Relaxed structures from a DFT study of As on Al's site near the interface of Al2O3 on cation-terminated In0.5Ga0.5As(001)

They can include metastable forms and reference structures, such as a clean host or a free molecule. Learned potentials proposed many of the starting structures, and made any amorphous part.

A periodic cell (Al57As49Ga28H2In28O98, charge +1, net moment 1 μB), relaxed in r2SCAN:
262
Lattice="11.849 0 0 0 11.7451 0 0.4268 0.5867 31.418" pbc="T T T"
In 6.521 5.646 0.033
In 0.506 0.09 0.11
Ga 9.085 3.13 0.087
O 7.914 10.604 0.152
Ga 2.681 3.323 0.255
In 11.426 6.602 0.272
In 6.146 0.048 0.478
Ga 2.933 9.139 0.874
Ga 9 9.274 0.877
As 4.399 4.744 1.525
As 7.662 1.809 1.657
As 10.264 4.699 1.652
As 1.715 1.676 1.84
As 1.556 7.448 1.832
As 7.552 7.47 1.756
As 10.578 10.774 1.904
As 4.439 10.612 2.016
In 0.067 3.221 3.127
In 5.947 3.27 3.086
Ga 9.046 0.371 3.232
Ga 3.12 6.078 3.204
Ga 8.905 6.069 3.248
In 6.025 8.962 3.305
In 0.115 9.105 3.334
Ga 3.036 0.344 3.408
As 1.712 4.63 4.642
As 7.667 10.543 4.63
As 4.492 1.797 4.725
As 10.335 1.84 4.72
As 7.546 4.629 4.699
As 4.357 7.587 4.74
As 10.321 7.565 4.679
As 1.715 10.546 4.803
In 6.07 0.247 6.142
In 0.124 6.127 6.127
Ga 8.989 9.074 6.137
In 11.917 0.312 6.171
Ga 3.068 3.215 6.165
Ga 8.95 3.23 6.191
In 6.004 6.136 6.181
Ga 3.059 9.081 6.239
As 1.701 1.756 7.634
As 4.412 4.672 7.649
As 10.353 4.686 7.623
As 7.614 7.631 7.621
As 10.336 10.546 7.617
As 4.453 10.559 7.643
As 7.624 1.73 7.651
As 1.681 7.599 7.65
Ga 3.068 0.281 9.089
Ga 8.993 0.261 9.103
In 6.023 3.209 9.11
In 11.941 3.213 9.107
Ga 3.057 6.139 9.1
Ga 8.998 6.165 9.072
In 6.025 9.082 9.122
In 11.924 9.081 9.097
As 7.638 4.706 10.549
As 1.679 10.561 10.543
As 4.423 1.743 10.572
As 10.361 1.723 10.578
As 1.678 4.708 10.57
As 4.433 7.58 10.572
As 10.355 7.593 10.58
As 7.633 10.544 10.58
In 6.067 0.311 12.033
Ga 3.049 3.236 11.994
Ga 9.008 3.242 12.002
Ga 8.979 9.049 12.027
Ga 3.023 9.053 11.964
In 11.957 0.262 12.069
In 6.063 6.152 12.07
In 11.956 6.154 12.09
As 4.415 10.511 13.361
As 1.676 1.827 13.483
As 7.65 1.83 13.488
As 10.375 4.648 13.55
As 4.431 4.665 13.486
As 10.331 10.496 13.494
As 7.669 7.596 13.576
As 1.692 7.657 13.551
Ga 3.094 0.282 14.741
Ga 9.014 0.31 14.877
Ga 3.079 6.134 14.931
In 6.004 9.141 14.897
In 5.992 3.212 15.003
In 11.957 3.228 15.101
Ga 9.029 6.074 15.055
In 11.831 9.01 15.051
As 1.639 10.707 16.203
As 4.511 1.5 16.327
As 7.476 10.789 16.29
As 4.533 7.556 16.393
As 10.391 1.594 16.493
As 7.666 4.551 16.537
As 1.792 4.727 16.486
As 10.393 7.456 16.663
Ga 2.928 9.051 17.394
Ga 8.78 9.137 17.463
Ga 3.108 2.949 17.634
In 6.452 6.444 17.827
In 0.469 0.513 17.99
Ga 8.904 2.838 17.993
In 6.095 0.43 18.249
O 1.561 7.995 18.152
In 0.475 6.207 18.266
O 7.398 8.19 18.363
O 1.659 2.15 18.587
O 7.862 1.527 18.922
O 4.385 3.361 18.963
H 9.67 3.706 19.032
O 2.843 10.03 19.078
O 8.782 10.191 19.1
O 3.485 6.062 19.524
O 4.348 0.726 19.595
Al 1.395 8.999 19.569
Al 7.239 9.343 19.704
O 5.745 10.282 19.653
O 0.776 4.661 19.754
Al 4.668 4.86 19.811
O 11.549 9.367 19.818
O 6.182 5.831 19.881
O 11.693 11.802 19.93
Al 1.192 2.99 20.061
Al 10.239 10.679 20.078
Al 4.062 10.81 20.126
O 11.798 6.981 20.468
Al 4.408 2.26 20.567
Al 8.038 1.511 20.733
O 11.509 2.543 20.827
O 6.302 2.218 20.906
O 2.288 8.33 20.948
Al 3.149 6.839 20.996
O 9.617 0.547 21.1
O 2.65 2.968 21.079
Al 0.492 5.542 21.235
O 7.245 8.27 21.153
Al 11.053 8.373 21.314
O 4.826 4.058 21.409
Al 6.236 6.799 21.398
O 9.662 9.604 21.391
O 8.576 3.152 21.522
Al 11.471 0.868 21.596
O 3.216 10.634 21.791
Al 10.325 3.307 21.943
Al 6.718 3.7 21.936
O 7.388 11.944 21.904
O 2.163 5.686 21.987
O 4.588 6.97 22.017
O 4.331 1.216 22.17
O 10.982 4.939 22.226
O 1.283 0.957 22.368
Al 3.093 4.102 22.427
Al 8.555 8.641 22.415
O 6.929 5.53 22.526
O 9.898 7.428 22.458
O 0.362 9.06 22.524
Al 2.181 9.265 22.462
Al 6.013 1.083 22.593
Al 9.031 11.532 22.771
Al 2.899 12.121 22.804
O 10.906 11.475 23.017
O 11.04 2.362 23.269
O 6.531 2.688 23.365
Al 10.301 6.06 23.464
O 1.64 3.759 23.604
O 2.897 8.122 23.642
O 8.596 10.001 23.643
O 4.179 4.771 23.703
O 7.54 7.83 23.699
Al 1.063 2.071 23.786
Al 3.814 6.582 23.823
Al 11.822 10.239 23.809
O 8.876 1.179 23.935
O 1.8 10.353 24.066
O 8.965 5.152 24.24
As 7.244 6.12 24.238
O 2.815 1.274 24.358
O 11.759 6.37 24.434
O 6.203 12.188 24.367
Al 7.363 1.756 24.584
Al 1.198 5.116 24.721
O 5.303 6.896 24.742
Al 10.346 1.665 24.895
Al 2.406 9.009 25.096
Al 8.203 9.017 25.085
O 12.121 1.44 25.232
Al 4.972 4.497 25.24
O 6.752 4.623 25.188
O 2.642 5.958 25.245
O 11.021 9.552 25.223
O 6.392 9.558 25.402
O 9.423 7.565 25.489
Al 8.604 4.077 25.746
Al 11.417 7.778 25.69
O 10.277 3.353 25.796
Al 3.685 1.391 25.895
Al 6.106 11.239 25.864
O 7.855 2.494 26.047
O 4.622 2.935 25.987
Al 5.398 8.222 25.965
O 1.251 8.316 26.203
O 3.724 8.79 26.225
O 9.771 0.497 26.276
O 1.055 4.301 26.299
O 4.588 11.761 26.548
O 8.618 9.714 26.694
Al 10.311 10.509 26.706
Al 0.755 1.019 26.839
O 4.541 5.305 26.858
Al 2.622 5.095 27.031
O 11.111 6.584 27.03
Al 9.343 6.673 27.024
O 2.404 1.451 27.14
Al 11.464 3.636 27.105
O 6.588 7.448 27.07
O 12.116 11.146 27.062
O 8.672 5.067 27.221
O 6.967 12.049 27.22
Al 8.48 1.28 27.391
Al 2.597 8.086 27.59
Al 4.853 3.63 27.763
O 11.571 2.038 27.872
O 1.904 6.447 27.969
Al 7.635 8.848 28.034
Al 5.604 6.309 28.113
O 3.105 3.793 28.209
O 10.825 9.443 28.209
Al 12.087 6.206 28.432
O 4.177 7.524 28.364
O 8.858 7.477 28.449
O 6.028 9.677 28.387
Al 5.433 12.074 28.379
O 4.92 2.062 28.493
O 8.731 2.693 28.501
O 6.246 4.606 28.473
Al 12.233 10.378 28.623
Al 7.99 4.238 28.727
O 11.765 4.486 28.679
O 1.973 9.493 28.692
Al 3.087 1.918 28.78
O 9.276 12.079 28.847
O 3.72 11.87 29.155
Al 10.661 1.345 29.268
Al 5.19 8.536 29.414
Al 9.987 8.471 29.463
O 8.432 9.517 29.508
O 6.188 7.096 29.729
O 11.416 7.174 29.671
O 11.809 11.726 29.736
Al 3.032 10.444 29.779
Al 8.119 11.176 29.819
O 6.535 11.985 29.845
O 1.717 2.114 29.921
Al 0.651 3.533 30.036
O 8.324 4.765 30.429
O 10.902 2.664 30.556
O 4.185 9.34 30.578
H 4.124 3.256 30.68
O 1.506 4.652 31.067
O 10.459 8.815 31.174
O 2.156 10.748 31.265

A periodic cell (Al57As49Ga28H2In28O98, charge +2), relaxed in r2SCAN:
262
Lattice="11.849 0 0 0 11.7451 0 0.4268 0.5867 31.418" pbc="T T T"
In 6.537 5.605 0.042
In 0.459 0.083 0.089
O 7.923 10.598 0.062
Ga 9.139 3.133 0.159
Ga 2.734 3.238 0.312
In 6.179 0.066 0.398
In 11.425 6.675 0.389
Ga 2.958 9.169 0.824
Ga 8.994 9.306 0.872
As 4.416 4.718 1.531
As 7.673 1.798 1.663
As 10.295 4.713 1.699
As 7.564 7.471 1.736
As 1.606 7.493 1.845
As 1.689 1.631 1.865
As 10.571 10.783 1.919
As 4.476 10.631 1.96
In 5.962 3.256 3.1
In 0.091 3.217 3.154
Ga 3.144 6.085 3.204
Ga 9.045 0.375 3.254
Ga 8.904 6.077 3.262
In 6.03 8.972 3.279
In 0.127 9.125 3.347
Ga 3.048 0.322 3.397
As 1.729 4.644 4.644
As 7.665 10.542 4.631
As 4.491 1.788 4.719
As 10.336 1.85 4.731
As 7.547 4.633 4.705
As 4.373 7.602 4.73
As 10.328 7.576 4.677
As 1.729 10.551 4.813
In 6.068 0.248 6.142
In 0.126 6.133 6.124
Ga 8.992 9.08 6.136
In 11.924 0.321 6.171
Ga 3.077 3.219 6.161
Ga 8.951 3.239 6.198
In 6.007 6.146 6.177
Ga 3.063 9.079 6.241
As 7.619 1.737 7.649
As 1.702 1.769 7.632
As 4.413 4.682 7.643
As 10.352 4.698 7.622
As 1.68 7.604 7.649
As 7.614 7.639 7.618
As 4.449 10.565 7.643
As 10.338 10.556 7.612
Ga 3.063 0.29 9.083
Ga 8.99 0.27 9.094
In 6.021 3.221 9.103
In 11.938 3.223 9.101
Ga 3.053 6.144 9.093
Ga 8.994 6.175 9.069
In 6.022 9.09 9.114
In 11.922 9.092 9.09
As 7.632 4.717 10.547
As 1.671 10.575 10.54
As 10.353 1.735 10.571
As 4.416 1.759 10.563
As 1.67 4.72 10.563
As 4.424 7.592 10.564
As 10.345 7.612 10.574
As 7.626 10.556 10.57
In 6.06 0.326 12.013
Ga 3.038 3.247 11.98
Ga 9 3.249 11.993
Ga 3.015 9.065 11.953
Ga 8.966 9.064 12.018
In 11.943 0.274 12.061
In 6.052 6.168 12.056
In 11.947 6.173 12.071
As 4.408 10.529 13.347
As 1.666 1.84 13.472
As 7.64 1.834 13.482
As 4.412 4.686 13.469
As 10.367 4.668 13.531
As 1.672 7.68 13.542
As 10.307 10.516 13.492
As 7.65 7.617 13.572
Ga 3.078 0.289 14.722
Ga 8.996 0.325 14.884
Ga 3.056 6.152 14.906
In 5.991 9.172 14.89
In 5.975 3.228 14.966
Ga 9.008 6.082 15.025
In 11.808 9.031 15.037
In 11.952 3.257 15.073
As 1.61 10.731 16.197
As 4.495 1.52 16.3
As 7.47 10.793 16.325
As 4.49 7.598 16.37
As 10.379 1.635 16.474
As 7.648 4.562 16.505
As 1.765 4.766 16.476
As 10.355 7.479 16.651
Ga 2.877 9.069 17.393
Ga 8.758 9.142 17.516
Ga 3.079 2.972 17.579
In 6.435 6.488 17.731
In 0.448 0.566 17.967
Ga 8.903 2.875 17.974
In 6.078 0.472 18.227
In 0.391 6.237 18.239
O 1.503 8.021 18.174
O 7.384 8.187 18.431
O 1.638 2.204 18.573
O 7.9 1.519 18.908
O 4.353 3.346 18.932
H 9.645 3.764 19.01
O 2.792 10.06 19.078
O 8.772 10.177 19.188
O 3.524 6.089 19.451
O 4.332 0.72 19.574
Al 1.337 9.051 19.566
Al 4.666 4.852 19.737
O 5.696 10.228 19.712
O 0.726 4.755 19.754
O 6.199 5.798 19.782
Al 7.216 9.361 19.755
O 11.495 9.401 19.889
O 11.672 11.854 19.922
Al 1.184 3.094 20.018
Al 10.233 10.706 20.125
Al 4.036 10.81 20.118
Al 4.36 2.266 20.535
O 11.677 7.005 20.503
Al 8.052 1.483 20.706
O 11.482 2.654 20.764
O 6.288 2.175 20.855
Al 3.096 6.873 20.886
O 2.228 8.361 20.935
O 2.626 3.035 21.071
O 9.653 0.515 21.172
Al 6.246 6.795 21.229
O 7.284 8.238 21.218
Al 0.406 5.588 21.277
O 4.851 4.075 21.352
Al 11.019 8.387 21.375
Al 11.461 1.016 21.531
O 8.564 3.145 21.467
O 9.633 9.685 21.545
Al 6.697 3.657 21.817
O 3.189 10.662 21.787
O 7.348 11.881 21.806
Al 10.297 3.37 21.94
O 2.127 5.736 21.881
O 4.629 7.146 21.851
O 4.311 1.246 22.138
O 1.236 0.944 22.354
Al 3.066 4.222 22.401
O 10.944 4.971 22.359
O 6.943 5.515 22.376
Al 2.139 9.317 22.441
Al 6.006 1.095 22.528
Al 8.553 8.556 22.479
O 0.333 9.099 22.536
O 9.907 7.423 22.575
Al 8.924 11.373 22.71
Al 2.883 12.158 22.785
O 11.004 2.229 23.132
O 6.556 2.736 23.3
O 10.759 11.422 23.374
O 1.685 3.771 23.632
O 4.141 5.097 23.554
Al 4.055 6.895 23.572
O 2.885 8.196 23.618
O 8.339 9.878 23.657
O 8.771 1.067 23.827
Al 1.084 2.083 23.782
Al 10.365 6.135 23.75
O 7.542 7.539 23.943
Al 11.815 10.156 23.901
As 7.31 5.85 24.05
O 1.764 10.395 24.063
O 8.829 5.008 24.18
O 6.176 0.497 24.288
O 2.793 1.339 24.325
Al 10.411 1.081 24.549
Al 7.369 1.806 24.524
O 12.026 6.304 24.456
Al 1.35 5.015 24.892
O 5.043 7.066 24.978
Al 7.842 9.046 25.118
Al 2.439 9.106 25.092
O 12.088 1.402 25.172
O 6.49 4.936 25.153
Al 4.57 5.052 25.325
O 9.774 7.057 25.336
O 11.081 9.359 25.276
O 2.828 5.713 25.535
O 6.202 9.606 25.467
Al 11.602 7.619 25.72
O 10.591 3.748 25.773
Al 8.921 4.014 25.825
Al 5.996 11.332 25.783
Al 3.647 1.619 25.871
O 4.483 3.235 25.941
O 8.015 2.534 25.95
O 9.761 12.047 26.128
O 1.378 8.229 26.174
Al 5.229 8.31 26.331
O 3.652 9.175 26.287
O 1.216 4.243 26.486
O 4.572 11.982 26.5
O 8.681 9.45 26.6
Al 10.353 10.354 26.678
Al 0.732 1.034 26.807
Al 9.543 6.565 27.041
O 6.742 7.432 27.03
O 12.119 11.138 27.033
O 2.368 1.551 27.128
O 4.61 5.41 27.137
O 6.986 12.075 27.086
Al 11.583 3.68 27.198
O 8.725 5.027 27.244
O 11.302 6.587 27.17
Al 8.558 1.183 27.274
Al 2.674 5.106 27.288
Al 2.601 8.199 27.581
Al 4.921 3.694 27.749
O 11.524 2.03 27.83
Al 7.74 8.713 28.023
Al 5.846 6.267 28.115
O 4.357 7.743 28.055
O 2.026 6.541 28.17
O 10.858 9.416 28.222
O 6.171 9.636 28.32
Al 5.455 12.166 28.305
O 4.974 2.112 28.425
O 8.911 2.605 28.442
O 3.197 3.81 28.389
O 8.987 7.392 28.439
O 6.41 4.543 28.473
Al 12.212 6.216 28.61
Al 12.21 10.438 28.637
Al 8.118 4.146 28.746
O 1.951 9.553 28.696
O 9.271 11.979 28.719
Al 3.114 1.961 28.782
O 11.853 4.491 28.792
O 3.767 11.91 29.1
Al 10.548 1.41 29.218
Al 5.254 8.577 29.356
Al 10.057 8.432 29.496
O 8.481 9.434 29.49
O 6.159 7.078 29.721
Al 3.052 10.499 29.735
Al 8.116 11.103 29.733
O 11.731 11.772 29.723
O 6.564 11.981 29.75
O 11.449 7.168 29.79
O 1.727 2.079 29.925
Al 0.686 3.498 30.13
O 8.395 4.705 30.435
O 4.196 9.348 30.489
O 10.9 2.655 30.58
H 4.181 3.096 30.786
O 1.571 4.596 31.143
O 10.495 8.864 31.198
O 2.188 10.793 31.225

A periodic cell (Al57As49Ga28H2In28O98, charge +2), relaxed in r2SCAN:
262
Lattice="11.849 0 0 0 11.7451 0 0.4268 0.5867 31.418" pbc="T T T"
In 6.547 5.642 0.022
In 0.489 0.121 0.078
Ga 9.119 3.134 0.103
Ga 2.685 3.302 0.245
O 7.889 10.624 0.157
In 11.442 6.632 0.29
In 6.135 0.09 0.451
Ga 2.935 9.189 0.879
Ga 8.988 9.303 0.86
As 4.402 4.755 1.516
As 7.669 1.82 1.667
As 10.279 4.723 1.665
As 1.71 1.672 1.848
As 1.572 7.479 1.839
As 7.559 7.478 1.75
As 10.569 10.798 1.902
As 4.448 10.653 2.025
In 0.072 3.234 3.112
In 5.945 3.285 3.068
Ga 9.037 0.382 3.232
Ga 3.131 6.091 3.188
Ga 8.909 6.084 3.243
In 6.027 8.973 3.274
In 0.108 9.124 3.315
Ga 3.031 0.359 3.414
As 1.709 4.65 4.628
As 7.652 10.553 4.623
As 4.481 1.827 4.718
As 10.326 1.867 4.71
As 7.54 4.644 4.687
As 4.353 7.615 4.724
As 10.31 7.596 4.67
As 1.704 10.555 4.798
In 6.057 0.262 6.125
In 11.904 0.33 6.15
In 0.117 6.142 6.105
Ga 8.976 9.092 6.136
Ga 3.058 3.237 6.162
Ga 8.941 3.25 6.186
In 5.997 6.154 6.157
Ga 3.05 9.09 6.235
As 1.679 1.776 7.613
As 7.601 1.751 7.63
As 4.392 4.708 7.627
As 10.334 4.723 7.603
As 1.657 7.618 7.634
As 7.59 7.649 7.603
As 4.429 10.59 7.627
As 10.315 10.58 7.599
Ga 3.041 0.302 9.088
Ga 8.974 0.286 9.099
In 6.004 3.234 9.091
In 11.923 3.236 9.088
Ga 3.034 6.157 9.096
Ga 8.974 6.187 9.072
In 6.003 9.101 9.106
In 11.898 9.104 9.081
As 4.385 1.79 10.543
As 1.644 4.733 10.546
As 7.604 4.731 10.527
As 4.394 7.615 10.543
As 1.636 10.593 10.522
As 7.598 10.576 10.549
As 10.329 1.768 10.552
As 10.32 7.632 10.555
In 6.038 0.349 12.008
Ga 3.014 3.266 12
Ga 8.977 3.271 12.007
Ga 2.974 9.068 11.955
Ga 8.944 9.083 12.026
In 11.922 0.3 12.064
In 6.032 6.184 12.052
In 11.919 6.178 12.073
As 4.358 10.564 13.295
As 1.623 1.876 13.473
As 7.607 1.855 13.462
As 4.4 4.701 13.458
As 10.322 4.705 13.524
As 7.619 7.638 13.535
As 1.623 7.694 13.521
As 10.294 10.541 13.467
Ga 3.045 0.301 14.728
In 5.963 9.213 14.843
Ga 8.961 0.328 14.885
Ga 3.035 6.176 14.899
In 5.962 3.242 15.002
In 11.861 3.252 15.1
Ga 9.026 6.168 15.075
In 11.742 9.012 15.07
As 1.568 10.736 16.159
As 4.511 1.469 16.279
As 4.453 7.651 16.297
As 7.429 10.801 16.279
As 1.782 4.699 16.423
As 10.343 1.605 16.486
As 7.655 4.579 16.484
As 10.388 7.473 16.69
Ga 2.894 9.147 17.396
Ga 8.746 9.12 17.464
Ga 3.052 2.861 17.579
In 6.385 6.498 17.649
In 0.41 0.481 18.003
Ga 8.867 2.842 18.006
O 1.54 8.076 18.138
In 6.089 0.392 18.296
O 7.347 8.187 18.329
In 1.109 6.086 18.542
O 1.616 2.11 18.56
O 7.892 1.447 18.881
O 4.268 3.381 18.878
H 9.611 3.738 19.018
O 2.825 10.102 19.075
O 8.76 10.141 19.096
O 5.705 6.08 19.538
O 4.379 0.752 19.599
O 3.078 6.026 19.556
Al 1.385 9.039 19.604
O 5.753 10.283 19.649
Al 4.414 4.897 19.717
Al 7.226 9.281 19.739
O 11.513 9.253 19.831
O 0.738 4.524 19.896
O 11.744 11.658 19.926
Al 1.198 2.861 20.109
Al 10.223 10.548 20.108
Al 4.072 10.832 20.15
Al 4.423 2.322 20.572
O 11.967 6.926 20.564
Al 8.117 1.359 20.688
O 6.356 2.247 20.848
O 11.52 2.372 20.823
O 2.36 8.401 20.951
O 2.612 2.842 21.135
Al 3.111 6.858 21.092
O 9.639 12.102 21.067
Al 6.251 6.63 21.155
O 7.207 8.194 21.172
O 4.637 4.101 21.282
O 8.761 2.911 21.433
Al 0.523 5.462 21.362
Al 11.068 8.278 21.357
O 9.626 9.458 21.392
O 7.335 5.318 21.483
Al 11.499 0.72 21.604
Al 7.102 3.641 21.742
O 3.264 10.673 21.815
Al 10.422 3.204 21.947
O 7.395 11.931 21.908
O 4.64 6.871 21.964
O 2.188 5.678 22.103
O 4.396 1.283 22.169
O 10.987 4.852 22.277
O 1.289 0.865 22.411
Al 3.144 4.061 22.448
O 9.923 7.344 22.494
Al 8.52 8.498 22.462
O 0.386 9.041 22.527
Al 2.207 9.3 22.494
Al 6.078 1.185 22.572
Al 2.965 0.439 22.79
Al 9.024 11.445 22.805
O 10.897 11.393 23.02
O 11.081 2.305 23.301
O 6.727 2.795 23.283
Al 10.28 5.978 23.507
O 1.651 3.723 23.618
O 2.928 8.1 23.627
O 8.561 9.9 23.647
O 4.242 4.744 23.722
Al 1.078 2.03 23.804
Al 3.815 6.54 23.808
Al 11.843 10.195 23.837
As 7.084 5.925 23.935
O 7.628 7.641 23.911
O 8.908 1.118 23.956
O 1.811 10.307 24.098
O 8.884 5.131 24.219
O 6.215 0.553 24.351
O 2.854 1.306 24.352
O 11.754 6.304 24.466
Al 7.427 1.818 24.56
Al 1.214 5.068 24.749
Al 10.366 1.669 24.923
O 5.197 6.859 24.853
Al 8.221 8.943 25.137
Al 2.426 8.963 25.109
O 12.138 1.426 25.261
Al 4.998 4.715 25.333
O 2.664 5.901 25.272
O 11.036 9.542 25.257
O 6.387 9.58 25.4
O 6.815 4.921 25.465
O 9.495 7.543 25.573
Al 11.424 7.745 25.717
O 10.274 3.377 25.797
Al 8.58 4.154 25.777
Al 6.12 11.283 25.817
Al 3.728 1.488 25.89
O 4.645 3.066 26.01
Al 5.395 8.235 25.966
O 7.86 2.543 26.052
O 1.266 8.279 26.216
O 9.783 0.507 26.3
O 1.064 4.288 26.345
O 3.726 8.818 26.264
O 4.617 11.832 26.527
O 8.625 9.703 26.722
Al 10.321 10.508 26.723
Al 0.777 1.038 26.869
O 4.52 5.375 26.996
O 2.429 1.489 27.135
Al 11.445 3.665 27.123
Al 2.623 5.094 27.076
O 11.16 6.569 27.085
Al 9.398 6.665 27.098
O 6.579 7.516 27.125
O 12.121 11.167 27.096
O 6.982 12.061 27.203
O 8.781 5.045 27.311
Al 8.484 1.284 27.381
Al 2.61 8.103 27.624
Al 4.873 3.67 27.799
O 11.58 2.065 27.897
O 1.935 6.456 28.025
Al 7.641 8.858 28.062
Al 5.612 6.356 28.163
O 10.832 9.45 28.24
O 3.112 3.795 28.266
Al 5.444 12.086 28.35
O 4.181 7.592 28.435
O 4.942 2.082 28.496
O 8.792 2.669 28.548
O 6.287 4.634 28.521
Al 12.123 6.209 28.482
O 8.866 7.476 28.501
O 6.064 9.75 28.462
O 11.773 4.494 28.719
O 1.962 9.512 28.728
Al 12.224 10.404 28.652
Al 3.11 1.933 28.773
Al 8.027 4.225 28.755
O 9.26 12.055 28.84
O 3.732 11.885 29.145
Al 10.597 1.39 29.252
Al 9.997 8.482 29.488
Al 5.21 8.594 29.454
O 8.443 9.512 29.556
O 11.43 7.181 29.71
O 6.198 7.141 29.776
Al 3.035 10.471 29.782
Al 8.095 11.175 29.81
O 11.768 11.76 29.754
O 6.54 12.039 29.841
O 1.749 2.115 29.947
Al 0.668 3.527 30.034
O 8.345 4.755 30.467
O 10.913 2.669 30.589
O 4.198 9.395 30.618
H 4.177 3.238 30.728
O 1.509 4.634 31.101
O 10.476 8.832 31.206
O 2.155 10.787 31.275
